crystal, space group, case, theory, remark, result
fully strained Si0.5Ge0.5 epilayer on (001)-oriented silicon, -, Ge atom (bonded to 1 Si at 2.41 Å and 2 Ge at 2.48 to 2.50 Å; 2.0 Å from the defect's centre; 6.1 Å into the Si0.5Ge0.5 from the interface) at a Si vacancy (charge -2; 4.9 Å into the Si0.5Ge0.5 from the interface) in a stack, r²SCAN ΔSCF on HSE06 geometries, atoms' shifts narrowly missed their lab check; one small model of the interface, Ge 2p binding energy shift with respect to the same atom without the defect -1.13 eV
GeO2 layer on the (001) surface of germanium, -, Ge atom (bonded to 4 O at 1.72 to 1.74 Å; 3.7 Å from the defect's centre; 3.1 Å into the amorphous GeO2 from the interface) at interstitial H (charge -1; 3.9 Å into the amorphous GeO2 from the interface) in a stack, PBEsol ΔSCF on HSE06 geometries, atoms' shifts narrowly missed their lab check; one small model of the interface; a bond of the stack has broken; includes this model's interface dipole, "ΔEB(Ge 2p) referenced to the mean EB inside the Ge without the defect 1.70 eV; initial-state contribution to the Ge 2p core-level shift relative to the mean line position inside the defect-free Ge -0.04 eV; ΔBE(Ge 2p), final-state term, w.r.t. mean line inside defect-free Ge 1.74 eV"
fully strained Si0.75Ge0.25 epilayer on (001)-oriented silicon, -, Ge atom (bonded to 4 Si at 2.39 to 2.42 Å; 3.8 Å from the defect's centre; 6.2 Å into the Si0.75Ge0.25 from the other interface) at a Ge vacancy (charge -1; spin moment 1 μB; 7.6 Å into the Si0.75Ge0.25 from the interface) in a stack, r²SCAN ΔSCF on HSE06 geometries, atoms' shifts narrowly missed their lab check; one small model of the interface; the mean of any spin-split line, Ge 2p binding energy shift with respect to the same atom without the defect -0.33 eV
hexagonal La2O3, P-3m1, "Ge on La's site next to Si on La's site, charge 0, atom: Ge with 3 O at 1.90 to 2.11 Å, part of the defect", PBEsol ΔSCF on r²SCAN geometries, such values missed their lab check, ΔEB(Ge 2p) relative to Ge_La (q = +1) -1.18 eV